DFT-PBEsol predicts that cubic Cu₃TaSe₄ (copper tantalum selenide) [No. 215] has a lowest q = 0 optical phonon frequency ν_opt (minus sign if imaginary) of 71.03 cm⁻¹, a ⟨ε_∞⟩ of 7.426, a directionally averaged long-wavelength refractive index of 2.725 and an extraordinary minus ordinary refractive index of 0.000.

PET-MAD-S 1.6 (machine-learned potential) predicts that hexagonal CdZnPF [No. 187] has an incompressibility of 74 GPa.

DFT-PBE predicts that rhombohedral BiGaAsSb [No. 160] has a density of states within about 0.2 eV of the Fermi energy of 0.575 states/eV per atom.

DFT-PBEsol gives orthorhombic Hf₂TiNbN₄ [No. 47] (biaxial ε_∥ = +2%, (100) plane) a longest N–neighbour distance in the first coordination sphere of 2.265 Å and a strain along the (100) plane normal of -1.395 %.

LAK predicts that cubic Cs₂HgBiF₆ [No. 225] has a N(E_F) of 0.392 states/eV per atom.

DFT-r2SCAN gives α-quartz silicon dioxide (biaxial ε_∥ = +1.5%, (0001) plane) (remark: doubtful) a directionally averaged hole effective mass (harmonic mean) of 3.528 m_0.

DFT-PBEsol gives cubic Cs₂WI₆ [No. 225] a density of states within about 0.2 eV of the Fermi energy of 1.065 states/eV per atom, an arithmetic mean of the Voigt and Reuss shear moduli of 6.60 GPa, an isotropic Young's modulus in the Voigt–Reuss–Hill (VRH) scheme of 16.89 GPa, a single-crystal elastic constant C11 of 18.52 GPa, a single-crystal elastic constant C12 of 9.86 GPa and a single-crystal elastic constant C44 of 8.76 GPa.

DFT-r2SCAN gives LiAg2 [P6/mmm] a density of states within about 0.2 eV of the Fermi energy of 0.274 states/eV per atom and a mean Fermi velocity ⟨v_F⟩ of 11.67 10⁵ m/s.